- Cu<sub>2</sub>Ag<sub>4</sub>GaSi (space group R-3m, No. 166): SevenNet-l3i5 (machine-learned potential) elastic constant C<sub>11</sub> 134.4 GPa, elastic constant C<sub>12</sub> 104.0 GPa, elastic constant C<sub>13</sub> 87.25 GPa, elastic constant C<sub>33</sub> 148.6 GPa, elastic constant C<sub>44</sub> 5.81 GPa
- dilithium oxide (space group Pn-3m, No. 224): DFT (PBE) (remark: doubtful: the cell is unstable against strain in DFT) elastic constant C<sub>11</sub> 45.34 GPa, elastic constant C<sub>12</sub> 51.50 GPa, elastic constant C<sub>44</sub> 36.13 GPa